Simulation summary

PET-MAD-S 1.6 (machine-learned potential) predicts that CsLi2Sb (Pmmn) (remark: without LO-TO splitting) has a highest optical phonon frequency at Γ of 400 cm⁻¹.

r2SCAN+rVV10 predicts that the orthorhombic NiTi (010) surface (Pnma) (6.1 Å film) has an E_vac − E_F of 4.45 eV.

PBEsol predicts that the monoclinic La2PtGa (010) surface (P21/m) (6.5 Å film) has an electronic DOS in a window of about ±0.2 eV centered on the Fermi energy of 1.159 states/eV per atom.

PBEsol gives a neutral Zr-on-Ag antisite (12-fold site) in tetragonal ZrAg2In (P4mm) (32-atom cell, from the pure elements) a formation energy of 0.03 eV.

SevenNet-0 (machine-learned potential) predicts that Pb on the Ga site in rhombohedral YPt4GaAl2 (R-3m) (1 in 4) has a substitutional energy of 2.32 eV.

PBEsol gives a neutral P-on-Pt antisite in tetragonal BaPt2P2 (I4/mmm) (25-atom cell, from the pure elements) a formation energy of 0.30 eV.

HSE06 gives a neutral Cd-on-Te antisite (site 2 of 7) in rhombohedral Cd6HgTe7 (R3m) (42-atom cell, from the pure elements) (remark: doubtful: it includes the strain energy of another functional's geometry) a formation energy of 3.68 eV.

PBEsol predicts that the tetragonal MnPdNiGa (100) surface (I-4m2) (5.7 Å film) has a surface energy per unit area of 1.88 J m⁻².

HSE06 gives the tetragonal PtZn3 (100) surface (I4/mmm) (3.8 Å film) (remark: doubtful: it includes the strain energy of another functional's geometry) a surface energy per unit area of 1.06 J m⁻².

HSE06 gives a neutral Mn self-interstitial in rhombohedral Mn3WO6 (R-3) (40-atom cell, from the pure elements) (remark: not the ground state) a formation energy of 2.13 eV.

rVV10 gives Br on the Se site (site 5 of 5) in monoclinic Hf4S2Se5Te (Pm) (1 in 10) (remark: doubtful) a net magnetic moment of the simulation cell (spin only) of 0.151 μB and a highest spin magnetic moment among all atomic sites of 0.028 μB.

PET-OMat-S (machine-learned potential) predicts that Pt on the Ag site in orthorhombic La3Rh2Ag2Ge4 (Immm) (1 in 6) has a substitutional energy of -1.57 eV.